{"compound": "monoclinic HfO2", "space_group": "P21/c", "system": "Pb on Hf's site, charge +1, spin 1/2, about C1 symmetry, nucleus: Hf with 7 O at 2.04 to 2.21 Å, 2.14 Å from the atom with the most spin", "method": "PBEsol on HSE06 geometries", "remark": "the isotropic part lacks core polarization", "isotropic hyperfine coupling constant of ¹⁷⁷Hf [MHz]": -11.3, "axial part (A∥ − A_iso)/2 of the ¹⁷⁷Hf hyperfine tensor [MHz]": -0.34}